| compound | space group | case | functional | result |
|---|---|---|---|---|
| Mg2ZrPbO6 | R3 | on the lattice of Mg2ZrSnO6 | DFT-PBEsol | elastic constant C33 221.8 GPa; elastic constant C44 80.37 GPa; Poisson's ratio (Hill average) 0.297; longitudinal speed of sound in a polycrystal 6.398 km/s; transverse speed of sound in a polycrystal 3.437 km/s; elastic Debye temperature 508.6 K |
| FIrS | P3m1 | - | HSE06+D3 | elastic constant C33 32.11 GPa; elastic constant C44 13.16 GPa; Poisson's ratio (Hill average) 0.240 |
| In4Pd2Sc3 | P-6 | - | DFT (r2SCAN) | elastic constant C33 114.8 GPa; elastic constant C44 66.24 GPa; Poisson's ratio (Hill average) 0.270; longitudinal speed of sound in a polycrystal 4.680 km/s; transverse speed of sound in a polycrystal 2.629 km/s; elastic Debye temperature 318.6 K |
| BiBr3 | R-3 | - | DFT (LDA) | elastic constant C33 22.66 GPa; elastic constant C44 7.76 GPa; Poisson's ratio (Hill average) 0.288 |
| Al6CoLa | P4/mmm | - | HSE03 | elastic constant C33 164.4 GPa; elastic constant C44 54.14 GPa; Poisson's ratio (Hill average) 0.246; longitudinal speed of sound in a polycrystal 6.378 km/s; transverse speed of sound in a polycrystal 3.702 km/s; elastic Debye temperature 462.7 K |
| Pt3RhSi4Sr2 | P-4m2 | - | hybrid DFT (HSE06) | elastic constant C33 193.1 GPa; elastic constant C44 79.59 GPa; Poisson's ratio (Hill average) 0.285; longitudinal speed of sound in a polycrystal 4.876 km/s; transverse speed of sound in a polycrystal 2.672 km/s; elastic Debye temperature 339.5 K |
| AlN2OTa | P4mm | external pressure of 10 GPa | hybrid DFT (HSE06) | elastic constant C33 97.14 GPa; elastic constant C44 22.43 GPa; Poisson's ratio (Hill average) 0.310; longitudinal speed of sound in a polycrystal 5.456 km/s; transverse speed of sound in a polycrystal 2.861 km/s; elastic Debye temperature 408.2 K |
| RbZnInCl6 | P312 | - | DFT-PBEsol | elastic constant C33 19.70 GPa; elastic constant C44 7.46 GPa; Poisson's ratio (Hill average) 0.321; longitudinal speed of sound in a polycrystal 3.147 km/s; transverse speed of sound in a polycrystal 1.615 km/s; elastic Debye temperature 175.3 K |
| C2SSbZr4 | P-6m2 | - | DFT-PBEsol | elastic constant C33 280.7 GPa; elastic constant C44 125.7 GPa; Poisson's ratio (Hill average) 0.269; longitudinal speed of sound in a polycrystal 6.350 km/s; transverse speed of sound in a polycrystal 3.569 km/s; elastic Debye temperature 466.9 K |
| Mo4Nb2Ti3 | P-3m1 | - | DFT (r2SCAN) | elastic constant C33 279.1 GPa; elastic constant C44 59.44 GPa; Poisson's ratio (Hill average) 0.368; longitudinal speed of sound in a polycrystal 5.607 km/s; transverse speed of sound in a polycrystal 2.559 km/s; elastic Debye temperature 338.4 K |
| Ga2Ni3Sc | P63/mmc | - | hybrid DFT (HSE06) | elastic constant C33 208.4 GPa; elastic constant C44 70.88 GPa; Poisson's ratio (Hill average) 0.282; longitudinal speed of sound in a polycrystal 5.703 km/s; transverse speed of sound in a polycrystal 3.142 km/s; elastic Debye temperature 438.1 K |
| SrTlO6I | P312 | - | optB88-vdW | elastic constant C33 81.78 GPa; elastic constant C44 34.07 GPa; Poisson's ratio (Hill average) 0.324; longitudinal speed of sound in a polycrystal 4.478 km/s; transverse speed of sound in a polycrystal 2.287 km/s; elastic Debye temperature 301.7 K |
| Al5Cu4Ru | P4/mmm | - | DFT (r2SCAN) | elastic constant C33 227.7 GPa; elastic constant C44 111.2 GPa; Poisson's ratio (Hill average) 0.288; longitudinal speed of sound in a polycrystal 6.281 km/s; transverse speed of sound in a polycrystal 3.427 km/s; elastic Debye temperature 483.6 K |
| WIr4Ag3 | I4/mmm | - | DFT (r2SCAN) | elastic constant C33 277.0 GPa; elastic constant C44 95.21 GPa; Poisson's ratio (Hill average) 0.331; longitudinal speed of sound in a polycrystal 4.427 km/s; transverse speed of sound in a polycrystal 2.227 km/s; elastic Debye temperature 298.8 K |
| LaClAt2 | R3m | - | HSE06+D3 | elastic constant C33 10.04 GPa; elastic constant C44 3.57 GPa; Poisson's ratio (Hill average) 0.327 |
| Br5Cs2Sc | P4/mmm | - | DFT (r2SCAN) | elastic constant C33 43.10 GPa; elastic constant C44 5.53 GPa; Poisson's ratio (Hill average) 0.259; longitudinal speed of sound in a polycrystal 2.330 km/s; transverse speed of sound in a polycrystal 1.328 km/s; elastic Debye temperature 127.5 K |
| Al4As3InN2 | I-4m2 | - | DFT (LDA) | elastic constant C33 108.8 GPa; elastic constant C44 48.26 GPa; Poisson's ratio (Hill average) 0.333; Vickers hardness (empirical estimate) 5.538 GPa; longitudinal speed of sound in a polycrystal 5.657 km/s; transverse speed of sound in a polycrystal 2.829 km/s |
| Ag4AlCu3 | I4/mmm | - | DFT-PBEsol | elastic constant C33 143.6 GPa; elastic constant C44 69.04 GPa; Poisson's ratio (Hill average) 0.371; longitudinal speed of sound in a polycrystal 4.414 km/s; transverse speed of sound in a polycrystal 1.998 km/s; elastic Debye temperature 275.4 K |
| MgNi4Ti3 | R-3m | - | DFT-PBEsol | elastic constant C33 208.1 GPa; elastic constant C44 51.55 GPa; Poisson's ratio (Hill average) 0.336; longitudinal speed of sound in a polycrystal 5.912 km/s; transverse speed of sound in a polycrystal 2.941 km/s; elastic Debye temperature 415.0 K |
| InAl4PSb4 | I-4 | at 1 GPa | hybrid DFT (HSE06) | elastic constant C33 94.89 GPa; elastic constant C44 42.91 GPa; Poisson's ratio (Hill average) 0.276; longitudinal speed of sound in a polycrystal 4.946 km/s; transverse speed of sound in a polycrystal 2.752 km/s; elastic Debye temperature 301.5 K |
| CH4N2Te | P4/nmm | - | r²SCAN+D3(BJ) | elastic constant C33 55.84 GPa; elastic constant C44 8.05 GPa; Poisson's ratio (Hill average) 0.299 |
| CdI2-type Se2Zr | - | external pressure of 0.5 GPa | r²SCAN+D3(BJ) | elastic constant C33 46.77 GPa; elastic constant C44 13.43 GPa |
| IrNi2Si4 | R-3m | - | hybrid DFT (HSE06) | elastic constant C33 380.3 GPa; elastic constant C44 102.8 GPa; Poisson's ratio (Hill average) 0.328; longitudinal speed of sound in a polycrystal 6.052 km/s; transverse speed of sound in a polycrystal 3.064 km/s; elastic Debye temperature 430.5 K |
| C2In2TiZr3 | P3m1 | - | DFT (r2SCAN) | elastic constant C33 237.2 GPa; elastic constant C44 81.99 GPa; Poisson's ratio (Hill average) 0.210; longitudinal speed of sound in a polycrystal 6.058 km/s; transverse speed of sound in a polycrystal 3.669 km/s; elastic Debye temperature 464.3 K |